DFT results

Calculations on an N atom (bonded to 2 C and Hf, and to Ti of the surface) of intact adsorbed HfCp(NMe2)3 on hydroxylated anatase TiO2(001), with 4.7 terminal OH per nm² (coverage 0.78 per nm²) with r2SCAN+rVV10 (remark: the real surface's full reconstruction is left out; at best metastable, as a reacted form is lower) yield a bond length N-C of 1.48 Å, a bond length N-Hf of 2.21 Å, a bond length N-Ti (to the surface) of 2.24 Å and a height above the adsorbate-free surface's top heavy atom of 0.7 Å.